First-principles data

Mo at the coincidence interface of Ir(111) with β-Si3N4(0001) (one solute atom per 1.60 nm², matched at 25:3 surface cells, rotated by 30°, Si3N4 strained by 3.2% and 3.2%) was studied in r²SCAN (remark: not checked against measurements; an idealized interface, with no sites tried inside the Si3N4; the fracture surfaces are metastable; includes a transfer of charge that parted faces wouldn't have), where its solute segregation energy to the free Si₃N₄ fracture surface relative to a substitutional site in bulk Ir (negative if bound) equals 2.33 eV.

S at the coincidence interface of Ir(111) with N-terminated wurtzite AlN(000-1) (one solute atom per 0.77 nm², matched at 4:3 surface cells, rotated by 30°, AlN strained by 1% and 1%) was studied in r²SCAN (remark: not checked against measurements; an idealized interface, with no sites tried inside the AlN; the fracture surfaces are metastable; includes a transfer of charge that parted faces wouldn't have), where its solute segregation energy to the free AlN fracture surface relative to a substitutional site in bulk Ir (negative if bound) equals -3.45 eV.

Within r²SCAN, Ti-doped Ir(111)/bcc Ta(110) coincidence interface (1 solute per 0.77 nm², 6:5 surface unit cell match, twist angle 19.5°, Ta strain 0.8% and -1.3%) (remark: not checked against measurements; an idealized interface, with no sites tried inside the Ta; the conductor would break within itself first) is found to have a solute segregation energy from a bulk Ir substitutional site to the Ta fracture surface (negative = favourable) of 3.28 eV.

Ta at the coincidence interface of Ir(111) with Al-terminated α-Al2O3(0001) (one solute atom per 0.77 nm², matched at 3:1 surface cells, rotated by 30°, Al2O3 strained by -1.1% and -1.1%) was studied in r²SCAN (remark: not checked against measurements; an idealized interface, with no sites tried inside the Al2O3; the cell's two interfaces act on each other across the thin layer), where its E_seg^FS, solute from a bulk substitutional site in Ir to the Ir fracture surface (negative = binding) equals -0.45 eV.